[r²SCAN] ordered In0.25Al0.75P [P-43m, no. 215], B on the P site, alloy with ordered site occupancies: Q_Bader(B), q = +1 = -1.50 e, Q_Bader(B), q = -1 = -2.25 e, Q_Bader(B), q = -2 = -2.47 e